Computed values

rev-vdW-DF2//r2SCAN+rVV10 gives the reaction O-H* + SiMe3(NHSiMe3) + MeNH2 → O-SiMe3* + SiMe3(NH2) + MeNH2 (first ligand exchange) on (101)-oriented alpha-cristobalite SiO₂ with a silanol number of 4.9 OH/nm2 (all single silanols) (A_cell = 1.63 nm²) (remark: r2SCAN+rVV10 missed its lab check on barriers; a higher saddle may lie on the way; a lower path may exist; the saddle covers only a later part of the step; the saddle covers only part of the step) an activation energy of the back reaction from an intermediate of 0.06 eV.

r2SCAN+rVV10 gives the reaction Al(CH3)* + 2 F* → Al vacancy + AlF2(CH3)(g) at a top Al atom (originally bonded to 6 F) on α-AlF3(01-12) at its sixfold site (1.92 nm² cell) (remark: not checked against measurements) a desorption energy (E_des) of the etch product of 5.36 eV.

DFT (r2SCAN) gives 3C-SiC (F-43m) with O on 6.25% of the Si sites (3.0×10²¹ cm⁻³) (periodic array of neutral dopants, at the undoped r2SCAN lattice, site symmetry mm2, no spin-orbit coupling) (remark: not checked against measurements) a shift on doping of the fourth-lowest level into which the valence band edge splits (majority spin) of 0.373 eV and a spectral weight of the fourth-lowest level into which the valence band edge splits (majority spin) of 15 %.

DFT (r2SCAN) gives the Nb–H complex (Nb_W–Hᵢ) in 2H-S₂W [P6₃/mmc, no. 194] (2H polytype, at the measured lattice, charge 0, C2v symmetry, local vibrational mode: the 3rd highest of 5) a KE(defect H)/KE(mode) of 0.96 and an angle between the c axis and the displacement of the defect H atom of 0 °.

DFT-PBEsol predicts that a 6-atom zinc cluster on oxygen-covered Ru(0001) (1/4 monolayer, hcp hollows, 2×2) (minimum-energy configuration found, non-reacted with the surface) (remark: the same calculation in r2SCAN+rVV10 missed its lab check; a larger cell may hold a lower, longer shape; rests on an intact structure that is metastable against reacting with the surface) has an energy released per atom when isolated adatoms aggregate into the cluster (positive if exothermic) of 0.24 eV, a reaction energy for cluster(N) → cluster(N−1) + isolated adatom, all adsorbed of 0.35 eV, a per-atom energy with the bulk metal as zero of -0.08 eV, a binding energy per atom relative to free atoms (positive = bound) of 1.66 eV, a dissociation energy into adsorbed 4-atom and 2-atom clusters of 0.40 eV and a dissociation energy into adsorbed 3-atom and 3-atom clusters of 0.61 eV.

HSE06 ΔSCF on r2SCAN+rVV10 geometries gives a Hf atom (bonded to 3 N and 5 C, and to O of the surface) of intact adsorbed HfCp(NMe2)3 on clean hexagonal La₂O₃(0001) (coverage = 0.83/nm2) (remark: not checked against measurements; a little less sure, as it converged slowly; less sure for a transition metal in a compound) a Hf 4f7/2 core-level shift relative to Hf bonded to 3 N and 5 C in gas-phase HfCp(NMe2)3 of 0.13 eV.

PBEsol on HSE06 geometries gives substitutional Fe on the Hf site (Fe_Hf) in ordered Hf₀.₅Zr₀.₅O₂ [Pc, no. 7] (polar orthorhombic phase, Hf and Zr in alternate (001) planes, charge +1, spin 5/2, about C1 symmetry, nucleus: Zr with 7 O at 2.03 to 2.25 Å, 3.31 Å from the atom with the most spin) (remark: hardly checked against measurements for such a metal; a lower, rearranged state exists; not a gapped ground state in this method; the isotropic part lacks core polarization) an axial hyperfine parameter b of ⁹¹Zr (defined by A∥ = a + 2b) of -0.45 MHz.

r2SCAN on HSE06 geometries gives Fe on Ga's site next to Ge on Ga's site in beta-Ga2O3 [C2/m] (charge +1, spin 5/2, on the Ga site with 4 O at a mean 1.84 Å and the Ga site with 6 O at a mean 2.00 Å, about C1 symmetry, nucleus: O with 2 Ga at 1.84 Å and 1 Fe at 1.96 Å, 1.96 Å from the atom with the most spin) a nuclear quadrupole coupling constant of ¹⁷O of 5.54 MHz and a ∫(ρ↑ − ρ↓) dV over the atom's Voronoi cell of 0.126 electrons.